DFT results

Within HSE06, As2Sb2Se3Te3 [Pm] is found to have a calculated band gap of 0.00 eV.
L12 ScIr3 [Pm-3m] was studied in LDA, where its calculated band gap equals 0.00 eV.
KCsTeSe [P3m1] (-1.2% uniaxial deformation along [11-20]) was studied in LDA, where its calculated band gap equals 0.36 eV.
CaBaGeS4 [P21/m] (-3% uniaxial deformation along [100]) was studied in HSE06, where its calculated band gap equals 3.61 eV.
As measured, TiO2 (phase not stated) has a band gap of 3.0 eV (298 K). pyrite TiO2 was studied in M06-SX, where its calculated band gap equals 3.41 eV.
LuBaP2O8 [P-3m1] was studied in HSE06, where its calculated band gap equals 0.00 eV.
AuPtMo [Cmmm] was studied in HISS, where its calculated band gap equals 0.00 eV.
Within r2SCAN, Pb2SiO4 [Pnma] is found to have a calculated band gap of 3.63 eV.